Compound & Symmetry & Functional & G$_{H}$ [GPa] & Hill Young's modulus E$_{H}$ [GPa] & Highest phonon frequency at q = 0 for the cell used in the calculation [cm⁻¹] & ΔH$_{mix}$ relative to RbCrSe$_{2}$ (R3m) and RbCrS$_{2}$ (R3m) [meV atom⁻¹] & Polycrystalline Poisson's ratio ν (Hill average) & Longitudinal sound velocity v$_{l}$ (polycrystalline) [km s⁻¹] \\
\hline
Rb$_{3}$Cr$_{3}$Se$_{2}$S$_{4}$ & P1, No. 1 & MACE-MPA-0 (machine-learned potential) & 27.83 & 70.67 & 294.0 & 9.076 & 0.270 & 4.596 \\